Relaxed structures from a DFT study of As on Al's site at the Al core of the 90° Shockley partial in AlAs (F-43m)

They can include metastable forms and reference structures, such as a clean host or a free molecule. Learned potentials proposed many of the starting structures, and made any amorphous part.

The defect in the dipole's cell (Al287As289, charge +3, net moment 1 μB), relaxed in r2SCAN:
576
Lattice="19.6482 -19.728 0.0167 22.0094 19.728 -0.0284 0 0 16.0645" pbc="T T T"
Al 22.712 -16.004 0.023
As 15.677 -13.556 0.01
Al 17.999 -12.73 0.012
As 10.99 -10.272 0.022
As 17.976 -10.268 0.008
Al 20.297 -9.445 0.008
As 20.341 -6.985 0.007
As 27.23 -7.001 0.003
Al 15.72 -6.153 0.001
Al 22.661 -6.162 0.004
Al 29.539 -6.214 0.023
Al 8.609 -6.149 0.013
As 8.522 -3.673 0.01
As 15.851 -3.693 -0.001
As 22.794 -3.699 0.001
As 29.605 -3.748 0.018
Al 3.811 -2.877 0.011
Al 18.216 -2.871 0.003
As 3.481 -0.418 0.034
As 18.553 -0.425 0.005
Al 7.935 0.454 0.024
As 35.473 2.831 0.009
As 7.632 2.898 -0.006
As 21.191 2.873 -0.003
Al 23.524 3.712 -0.006
Al 37.794 3.71 -0.015
Al 16.695 3.761 -0.003
As 30.65 6.114 0.038
As 16.753 6.199 0.006
As 23.634 6.171 -0.001
Al 19.055 7.003 -0.001
Al 25.964 6.983 0.004
Al 32.987 6.965 0.004
As 12.158 9.432 -0.011
As 19.068 9.454 0.005
As 25.999 9.45 0
Al 14.463 10.224 0.029
Al 21.369 10.281 -0.005
Al 28.325 10.267 0.01
As 21.325 12.742 -0.01
As 28.299 12.74 -0.007
Al 16.723 13.483 -0.003
Al 23.631 13.562 -0.013
Al 18.884 16.828 -0.024
Al 30.634 3.63 0.099
As 14.432 12.666 0.074
Al 31.922 -3.02 0.231
Al 13.985 0.61 0.243
As 32.478 -0.611 0.745
Al 11.646 0.649 1.321
As 34.78 -0.619 1.748
As 12.251 -3.568 1.869
As 28.848 -0.475 1.942
Al 24.369 0.427 1.934
As 10.981 2.956 1.909
As 16.978 -16.844 2.01
Al 19.284 -16.01 2.016
As 19.172 -13.556 2.014
As 26.071 -13.527 1.999
Al 14.474 -12.762 2.02
Al 21.477 -12.726 2.015
As 14.474 -10.278 2.014
As 21.451 -10.273 2.011
As 28.339 -10.269 1.999
Al 30.656 -9.516 2.011
Al 9.826 -9.414 2.032
Al 16.811 -9.449 2.018
Al 23.758 -9.45 2.011
As 30.644 -7.086 2.016
As 16.857 -6.979 2.021
As 23.791 -6.996 2.009
As 9.841 -6.913 2.019
Al 19.196 -6.161 2.016
Al 26.099 -6.183 2.007
Al 12.19 -6.07 1.957
As 5.025 -3.686 2.024
As 19.331 -3.699 2.02
As 26.197 -3.723 2.001
Al 35.151 -3.05 2.017
Al 21.674 -2.864 2.006
Al 28.503 -2.933 2.017
Al 14.705 -2.829 1.988
As 22.015 -0.413 1.987
Al 4.618 0.436 2.042
Al 17.519 0.415 2.046
Al 39.33 0.434 1.962
As 4.226 2.875 2
As 17.759 2.869 2.008
As 24.692 2.876 1.992
Al 34.194 3.584 2.02
Al 20.07 3.705 2.009
Al 27.059 3.678 2.002
Al 6.478 3.764 1.978
Al 13.252 3.825 1.965
As 27.139 6.148 2.008
As 34.147 6.081 2.003
As 13.302 6.248 2.005
As 20.175 6.162 2.009
Al 8.713 7.029 1.962
Al 15.617 6.999 2.015
Al 22.487 6.996 2.008
Al 29.484 6.955 2.049
As 15.617 9.438 2.032
As 29.513 9.444 2.02
As 22.52 9.459 2.006
Al 17.914 10.256 2.015
Al 24.836 10.28 2.006
As 17.871 12.709 2.015
As 24.807 12.748 1.998
Al 20.16 13.547 2.001
Al 27.125 13.571 2.004
As 20.042 16.007 1.985
Al 22.327 16.847 1.981
As 22.015 19.305 1.972
Al 32.936 -6.306 2.124
Al 7.347 -2.844 2.054
As 7.009 -0.379 2.124
As 15.221 -0.423 2.084
As 31.764 2.782 2.154
As 32.892 -3.871 2.268
Al 31.078 0.412 2.478
As 11.653 -0.371 3.66
Al 11.159 -2.787 3.931
As 38.128 -0.423 3.913
Al 27.699 0.415 3.898
Al 35.741 0.417 3.882
Al 9.897 3.819 3.931
As 20.443 -16.851 4.021
Al 22.73 -16.009 4.024
As 15.676 -13.565 4.021
As 22.628 -13.561 4.021
Al 18 -12.737 4.02
Al 24.921 -12.732 4.018
As 10.989 -10.278 4.034
As 17.98 -10.276 4.02
As 24.887 -10.289 4.018
Al 20.3 -9.452 4.019
Al 27.188 -9.485 4.01
Al 13.313 -9.408 4.013
As 27.186 -7.051 4.016
As 20.344 -6.994 4.018
As 13.337 -6.912 3.993
Al 29.502 -6.336 4.024
Al 22.662 -6.168 4.017
Al 15.7 -6.129 4.026
Al 8.675 -6.049 4.032
As 29.491 -3.919 4.008
As 36.288 -3.772 4.047
As 15.802 -3.66 4.036
As 22.789 -3.709 4.012
As 8.699 -3.524 4.033
Al 3.79 -2.886 4.022
Al 18.19 -2.857 4.024
Al 25.106 -2.88 4.006
As 3.46 -0.428 4.011
As 25.396 -0.424 3.977
Al 1.127 0.427 3.995
Al 14.03 0.421 4.042
Al 20.915 0.421 4.026
As 28.211 2.838 4.032
As 14.313 2.877 3.962
As 21.206 2.873 4.011
As 35.453 2.858 4.007
As 7.605 3.013 4.004
Al 16.629 3.694 4.007
Al 23.538 3.708 4.003
Al 37.792 3.702 3.984
As 16.721 6.149 4.021
As 9.865 6.246 3.961
As 23.646 6.172 4.01
Al 12.168 7.033 4.009
Al 19.03 6.974 4.016
Al 25.976 6.994 4.013
Al 32.987 6.956 4.017
As 19.055 9.429 4.018
As 12.154 9.462 4.018
As 26.019 9.468 4.011
Al 14.472 10.215 4.047
Al 21.357 10.266 4.014
Al 28.349 10.302 4.02
As 21.316 12.728 4.008
As 28.354 12.794 4.006
Al 16.726 13.5 4.032
Al 23.62 13.55 4.004
As 23.5 16.013 3.991
Al 18.883 16.851 3.984
As 18.564 -0.413 4.079
Al 30.619 3.625 4.15
As 30.645 6.108 4.081
As 14.451 12.647 4.091
Al 7.95 0.62 4.189
Al 31.702 -3.044 4.27
As 31.185 -0.626 4.804
Al 10.496 0.645 5.533
As 28.873 -0.621 5.779
As 34.808 -0.482 5.921
Al 39.302 0.424 5.933
As 10.978 2.985 5.946
As 16.957 -16.851 6.022
Al 19.27 -16.019 6.024
As 19.164 -13.563 6.031
As 26.073 -13.523 6.035
Al 14.509 -12.723 6.028
Al 21.471 -12.735 6.029
As 14.49 -10.251 6.017
As 21.443 -10.281 6.03
As 28.341 -10.266 6.018
Al 23.751 -9.463 6.028
Al 30.652 -9.493 6.044
Al 9.826 -9.418 6.043
Al 16.824 -9.441 6.025
As 16.869 -6.978 6.02
As 23.777 -7.011 6.029
As 9.84 -6.918 6.039
Al 19.205 -6.161 6.025
Al 26.084 -6.214 6.027
Al 12.187 -6.076 6.019
As 26.157 -3.764 6.024
As 5.013 -3.705 6.022
As 19.34 -3.703 6.021
As 12.245 -3.576 6.01
Al 28.466 -3.041 6.006
Al 7.33 -2.858 6.026
Al 21.681 -2.868 6.021
Al 35.127 -2.946 6.036
As 22.027 -0.42 6.028
Al 4.513 0.438 6.029
Al 24.349 0.439 6.004
As 4.225 2.885 6.016
As 17.741 2.866 6.018
As 24.676 2.886 6.019
Al 20.064 3.696 6.014
Al 27.03 3.701 6.018
Al 34.273 3.696 6.049
Al 6.486 3.768 6.031
Al 13.297 3.75 5.988
As 13.294 6.191 6.005
As 20.172 6.157 6.022
As 27.13 6.165 6.028
As 34.195 6.16 6.023
Al 8.718 7.027 5.979
Al 15.605 6.981 6.031
Al 22.487 6.988 6.018
As 22.519 9.451 6.02
As 29.508 9.458 6.036
Al 17.914 10.24 6.027
Al 24.836 10.271 6.018
As 17.879 12.689 6.028
As 24.802 12.738 6.011
Al 20.161 13.551 6.014
Al 27.12 13.556 6.009
As 20.042 16.015 5.996
Al 22.327 16.853 5.996
As 22.016 19.313 5.967
As 30.643 -7.06 6.053
Al 32.946 -6.296 6.11
Al 14.665 -2.801 6.058
As 6.825 -0.421 6.108
Al 17.368 0.424 6.064
Al 29.472 6.976 6.065
As 15.612 9.424 6.053
As 32.91 -3.858 6.197
As 14.958 -0.349 6.168
As 31.943 2.833 6.173
Al 32.594 0.455 6.487
As 10.213 -0.433 7.735
Al 10.861 -2.834 7.941
Al 27.939 0.419 7.915
Al 35.96 0.398 7.882
As 20.431 -16.852 8.034
Al 22.714 -16.006 8.026
As 15.676 -13.556 8.04
As 22.631 -13.554 8.037
Al 17.999 -12.729 8.039
Al 24.923 -12.714 8.038
As 17.976 -10.268 8.038
As 24.904 -10.267 8.039
Al 27.208 -9.451 8.026
Al 13.323 -9.433 8.031
Al 20.297 -9.445 8.036
As 13.366 -6.953 8.007
As 20.34 -6.985 8.038
As 27.23 -7.001 8.036
Al 15.719 -6.153 8.03
Al 22.661 -6.161 8.036
As 36.279 -3.797 8.024
As 15.851 -3.693 8.021
As 22.793 -3.699 8.033
Al 3.816 -2.875 8.035
Al 18.216 -2.87 8.031
Al 25.116 -2.865 8.025
As 18.556 -0.424 8.026
As 25.555 -0.419 7.953
As 38.266 -0.436 7.967
Al 1.112 0.425 8.028
Al 20.888 0.424 8.014
As 35.472 2.831 8.04
As 7.643 2.897 8.012
As 21.192 2.874 8.027
As 28.241 2.859 8.004
As 14.414 3.018 8.018
Al 23.525 3.713 8.025
Al 37.793 3.711 8.014
Al 9.887 3.819 7.966
Al 16.705 3.767 8.031
As 9.86 6.241 7.983
As 16.758 6.204 8.04
As 23.634 6.171 8.031
Al 12.174 7.005 8.014
Al 19.059 7.006 8.033
Al 25.964 6.984 8.037
Al 32.987 6.965 8.035
As 12.159 9.434 8.023
As 19.07 9.456 8.038
As 26 9.451 8.032
Al 21.371 10.283 8.028
Al 28.326 10.267 8.044
As 21.327 12.745 8.024
As 28.3 12.741 8.026
Al 16.723 13.484 8.029
Al 23.633 13.564 8.019
As 23.519 16.029 8.007
Al 18.884 16.828 8.007
As 10.989 -10.271 8.053
Al 8.611 -6.151 8.052
Al 29.539 -6.214 8.056
As 8.528 -3.677 8.053
As 29.605 -3.749 8.051
As 3.485 -0.416 8.073
Al 7.967 0.458 8.083
Al 30.633 3.631 8.131
As 30.65 6.114 8.071
Al 14.465 10.226 8.061
As 14.432 12.668 8.107
Al 31.922 -3.02 8.263
Al 14.003 0.62 8.276
As 32.478 -0.611 8.776
Al 11.679 0.643 9.372
As 34.78 -0.619 9.779
As 12.27 -3.583 9.896
As 10.987 2.949 9.937
As 16.974 -16.843 10.04
Al 19.279 -16.006 10.042
As 19.168 -13.553 10.044
As 26.075 -13.551 10.046
Al 14.474 -12.762 10.05
Al 21.471 -12.722 10.039
As 14.474 -10.279 10.044
As 21.449 -10.27 10.041
As 28.336 -10.271 10.032
Al 30.654 -9.519 10.043
Al 16.811 -9.449 10.048
Al 23.756 -9.448 10.042
As 30.643 -7.089 10.049
As 23.79 -6.994 10.042
Al 19.195 -6.16 10.046
Al 26.098 -6.183 10.039
Al 12.198 -6.08 9.99
As 19.33 -3.697 10.05
As 26.196 -3.723 10.034
Al 35.15 -3.051 10.049
Al 21.673 -2.862 10.037
Al 28.502 -2.933 10.049
Al 14.721 -2.831 10.017
As 28.848 -0.475 9.974
As 22.013 -0.412 10.017
Al 24.368 0.428 9.966
Al 39.318 0.434 9.989
As 4.198 2.894 10.034
As 17.767 2.87 10.041
As 24.692 2.877 10.024
Al 6.458 3.736 9.968
Al 20.076 3.707 10.041
Al 27.059 3.679 10.034
Al 13.26 3.822 9.999
As 27.14 6.149 10.041
As 34.148 6.081 10.034
As 13.303 6.245 10.038
As 20.179 6.165 10.042
Al 8.712 7.027 9.987
Al 15.618 6.999 10.048
Al 22.491 7 10.04
As 22.524 9.464 10.039
Al 17.914 10.256 10.047
Al 24.842 10.286 10.039
As 17.87 12.709 10.048
As 24.814 12.758 10.031
Al 20.159 13.547 10.033
Al 27.135 13.582 10.034
As 20.04 16.007 10.017
Al 22.323 16.848 10.011
As 21.998 19.305 9.996
Al 9.829 -9.418 10.066
As 16.856 -6.978 10.051
As 9.847 -6.918 10.053
As 5.038 -3.661 10.058
Al 7.38 -2.863 10.113
As 15.25 -0.429 10.105
Al 17.538 0.414 10.073
Al 4.552 0.467 10.101
Al 34.194 3.584 10.051
Al 29.484 6.955 10.082
As 15.616 9.437 10.065
As 29.514 9.444 10.053
Al 32.935 -6.307 10.157
As 6.973 -0.354 10.219
As 31.764 2.781 10.186
As 32.891 -3.872 10.3
Al 31.078 0.411 10.51
As 11.736 -0.392 11.688
As 38.122 -0.424 11.944
Al 27.698 0.415 11.93
Al 35.737 0.417 11.914
Al 9.919 3.818 11.947
Al 24.913 -12.733 12.048
As 24.886 -10.29 12.049
Al 27.185 -9.486 12.042
Al 13.316 -9.412 12.046
As 27.185 -7.052 12.048
As 13.342 -6.918 12.027
Al 22.66 -6.165 12.048
As 29.491 -3.92 12.041
As 22.786 -3.706 12.044
Al 25.104 -2.879 12.038
Al 11.209 -2.792 11.963
As 3.407 -0.431 12.042
As 25.394 -0.423 12.009
Al 1.085 0.432 12.024
As 14.323 2.867 11.992
As 21.209 2.874 12.045
As 35.452 2.858 12.039
Al 16.635 3.694 12.04
Al 23.54 3.71 12.036
Al 37.79 3.703 12.016
As 9.849 6.241 11.994
As 23.649 6.174 12.043
Al 12.165 7.023 12.04
Al 19.031 6.974 12.048
Al 25.978 6.997 12.046
Al 32.988 6.952 12.05
As 26.022 9.472 12.044
Al 21.358 10.267 12.047
As 21.317 12.728 12.04
As 28.358 12.803 12.039
Al 23.62 13.551 12.036
As 23.497 16.013 12.023
Al 18.88 16.85 12.015
As 20.428 -16.845 12.053
Al 22.705 -15.986 12.056
As 15.675 -13.564 12.053
As 22.616 -13.545 12.053
Al 17.998 -12.735 12.052
As 10.992 -10.282 12.067
As 17.978 -10.275 12.052
Al 20.298 -9.451 12.051
As 20.342 -6.992 12.05
Al 29.501 -6.337 12.056
Al 8.685 -6.057 12.067
Al 15.704 -6.132 12.059
As 36.285 -3.774 12.079
As 15.808 -3.662 12.069
As 8.736 -3.519 12.072
Al 3.784 -2.884 12.055
Al 18.195 -2.856 12.057
As 18.57 -0.413 12.114
Al 14.078 0.406 12.071
Al 20.918 0.422 12.06
As 28.211 2.838 12.064
As 7.588 3.02 12.054
As 16.723 6.148 12.053
As 30.646 6.107 12.113
As 19.056 9.429 12.05
As 12.148 9.452 12.051
Al 14.467 10.209 12.079
Al 28.352 10.306 12.053
As 14.448 12.642 12.123
Al 16.723 13.497 12.064
Al 30.619 3.623 12.182
Al 31.701 -3.044 12.303
As 8.084 0.623 12.259
As 31.185 -0.626 12.836
Al 10.59 0.626 13.528
As 28.873 -0.621 13.811
As 28.338 -10.269 14.05
Al 28.466 -3.04 14.038
Al 7.347 -2.857 14.036
As 34.809 -0.482 13.956
Al 24.349 0.439 14.038
Al 39.29 0.423 13.967
Al 4.434 0.468 14.041
As 4.193 2.906 14.048
As 10.959 2.975 13.97
Al 13.297 3.737 14.011
Al 20.066 3.696 14.048
As 13.286 6.179 14.037
Al 8.714 7.025 14.018
As 24.808 12.746 14.042
Al 20.158 13.549 14.046
Al 27.127 13.566 14.044
As 20.037 16.013 14.027
Al 22.322 16.853 14.028
As 22 19.313 14.004
As 16.953 -16.851 14.056
Al 19.265 -16.016 14.063
As 19.159 -13.561 14.065
As 26.069 -13.53 14.059
Al 14.509 -12.723 14.063
Al 21.464 -12.73 14.067
As 14.49 -10.252 14.053
As 21.44 -10.278 14.063
Al 23.748 -9.459 14.057
Al 30.65 -9.496 14.077
Al 9.829 -9.423 14.075
Al 16.825 -9.441 14.06
As 30.642 -7.062 14.085
As 16.869 -6.978 14.056
As 23.775 -7.008 14.059
As 9.845 -6.922 14.073
Al 32.944 -6.298 14.143
Al 19.205 -6.161 14.059
Al 26.083 -6.213 14.059
Al 12.194 -6.083 14.053
As 26.157 -3.763 14.055
As 5.019 -3.685 14.055
As 19.34 -3.703 14.056
As 12.259 -3.584 14.05
Al 21.68 -2.867 14.055
Al 35.126 -2.946 14.068
Al 14.679 -2.804 14.095
As 6.757 -0.38 14.066
As 22.026 -0.419 14.064
Al 17.377 0.422 14.103
As 17.744 2.866 14.052
As 24.676 2.886 14.052
Al 27.03 3.701 14.05
Al 34.273 3.695 14.082
Al 6.453 3.763 14.114
As 20.174 6.157 14.054
As 27.13 6.166 14.06
As 34.196 6.159 14.057
Al 15.6 6.974 14.062
Al 22.488 6.99 14.05
Al 29.472 6.976 14.097
As 15.608 9.417 14.084
As 22.522 9.454 14.052
As 29.509 9.459 14.067
Al 17.911 10.236 14.059
Al 24.839 10.276 14.051
As 17.877 12.686 14.059
As 32.909 -3.859 14.23
As 14.974 -0.353 14.209
As 31.943 2.832 14.205
Al 32.594 0.454 14.52
As 10.188 -0.43 15.701
Al 27.939 0.42 15.947
Al 35.96 0.398 15.918
As 13.366 -6.952 16.045
Al 10.854 -2.834 15.961
As 25.555 -0.419 15.986
As 38.267 -0.436 16.007
As 28.242 2.859 16.036
As 14.402 3.008 16.05
Al 9.875 3.813 16.004
As 9.858 6.236 16.016
Al 12.171 7.001 16.046
As 23.514 16.026 16.036
As 20.43 -16.854 16.069
As 22.629 -13.553 16.072
Al 24.919 -12.706 16.068
As 24.902 -10.261 16.064
Al 27.208 -9.45 16.06
Al 13.323 -9.433 16.066
As 36.279 -3.798 16.056
Al 25.116 -2.865 16.057
Al 1.111 0.422 16.059
Al 20.886 0.423 16.052
